Calculated properties

r2SCAN run on alpha-CsCl(321) finished: specific surface energy = 0.2 J/m2